DFT-PBE predicts that O4TiV (space group I-4m2, #119) has an average volume per atom of 11.3 Å³/atom.
PET-OMAD-S (machine-learned potential) gives Li2AuZnCd4 (space group R3m) an elastic stiffness c11 of 106.9 GPa, an elastic stiffness c12 of 43.64 GPa, an elastic stiffness c13 of 29.91 GPa, an elastic stiffness c33 of 109.8 GPa and an elastic stiffness c44 of 13.66 GPa.
AM05 predicts that CaIn2Te4 (space group I-4, #82) has a conduction-band effective mass of 0.28 m_e.
DFT-PBE predicts that NaRb3H4 (space group Pmmm) (remark: doubtful) has an orientationally averaged effective hole mass (harmonic average) of 0.859 m_e.